DFT results

TaSnSe2S2 (space group P2/m), 2 + 2 superlattice by LDA -> electronic density of states near the Fermi level (within about 0.4 eV) 0.334 states/eV per atom